Q: What does r2SCAN give for LiCaGdS$_{3}$ [#12]?
A: The VB1–VB2 splitting in the spin channel of the VBM is 0.12 eV.